- RbGeBi in P63mc, shear strain of +3.6% between the [1-100] and [0001] directions: DFT (r2SCAN) strain energy 2.054 meV per atom, shear stress 0.499 GPa
- SiSe2 in I4/mcm: PBEsol+D3(BJ) (remark: doubtful: it relaxed to a cell whose proportions differ from the given one's by over 8%) harmonic average of the effective mass of holes over crystal directions 1.127 m0
- PdO2F2 in P-1, +1.6% biaxial strain in the (100) plane: r2SCAN+D3(BJ) effective mass of electrons 2.05 m0
- CrAu2 in Pnma, at 3 GPa: DFT (r2SCAN) DOS within ~0.4 eV of EF 0.490 states/eV per atom, maximum local spin moment 3.769 μ_B
- TiPbC2 in P3m1, constrained to the GePbC2 lattice: DFT (r2SCAN) calculated electronic band gap 0.00 eV
- TlSe-type InGaSe2 in I4/mcm, +0.8% uniaxial strain along [110]: HISS calculated direct band gap 0.443 eV, strain energy 0.178 meV per atom, uniaxial stress (tension positive) 0.278 GPa
- Ba2AlGeP in P21/m: SG4 (remark: without LO-TO splitting) highest optical phonon frequency at Γ 451 1/cm
- Mo3Co4Sn2 in P-3m1, shear strain of +3.38% between the [1-100] and [0001] directions: DFT (r2SCAN) DOS within ~0.2 eV of EF 0.569 states/eV per atom, DOS spin polarization near EF 26.55 %, maximum local spin moment 1.672 μ_B, strain energy 3.670 meV per atom, shear stress 2.435 GPa